Calculated properties

[r²SCAN] La3Mg3Ni2Rh(0001) in No. 189, no spin: surface energy σ = 1.03 J/m²
[r²SCAN] NaLiO in Pnma, (301) surface: surface energy σ = 0.59 J/m²
[r2SCAN+rVV10] Li3TaTe4(310) in No. 215 (remark: may be polar): surface energy σ = 0.35 J/m²
[r²SCAN] α-cristobalite GeO2(100): surface energy σ = 1.20 J/m²